| Compound | Case | Method | Remark | Energy of the transition state with respect to the separated reactants [eV] | Activation energy from the adsorbed state [eV] |
|---|---|---|---|---|---|
| clean (110) surface of tungsten | reaction [C4H9S]* + AlMe2(OiPr) → Me* + [C4H9S]AlMe(OiPr) (AlMe2(OiPr) = isopropoxodimethylaluminium) at a full inhibitor layer of butanethiol (bound by BuSH → C4H9S* + ½ H2; 6.1 per nm²), cell footprint 1.48 nm² | r2SCAN+rVV10 | not checked against measurements; an inhibitor lifts off the surface, over an unknown barrier; from a constrained structure, not a true saddle | 3.01 | 3.38 |